First-principles data

BMe3 adsorbed on bare Si(100), with buckled dimers (p(2×2)), coverage 0.85 per nm², intact; RPBE-D3//r2SCAN+rVV10 (remark: the same calculation in r2SCAN+rVV10 missed its lab check; at best metastable, as a reacted form is lower in r2SCAN+rVV10); electronic adsorption energy ΔE_ads, exothermic negative -0.54 eV
(2,4-dimethylpentadienyl)(ethylcyclopentadienyl)ruthenium adsorbed on α-cristobalite SiO2(101) with 4.9 single silanols per nm², coverage 0.61 per nm², intact; HSE06-D3//r2SCAN+rVV10 (remark: the same calculation in r2SCAN+rVV10 missed its lab check); electronic adsorption energy ΔE_ads, exothermic negative -1.14 eV
MeNH2 adsorbed on fluorinated α-Al2O3(0001), with 15.3 bridging F per nm², coverage 0.73 per nm², intact; RPA@PBEsol//r2SCAN+rVV10 (remark: not checked against measurements); electronic adsorption energy ΔE_ads, exothermic negative -0.17 eV
Mo(CO)6* on H-precovered Mo(110), 4.6 H nm⁻², 1.75 nm² cell; optB88-vdW//rev-vdW-DF2 (remark: the same calculation in rev-vdW-DF2 missed its lab check on clean surfaces); adsorbate binding energy (negative = attractive) -4.42 eV; adsorption energy relative to that on the clean surface (positive = destabilized) -0.01 eV
HCOOH on hydroxylated m-HfO2(-111) (2.3 terminal OH, 2.3 bridging OH, 2.3 H2O per nm²), coverage 0.76 per nm², intact; r2SCAN+rVV10 (remark: not checked against measurements; at best metastable, as a reacted form is lower in r2SCAN+rVV10); electronic adsorption energy ΔE_ads, exothermic negative -1.32 eV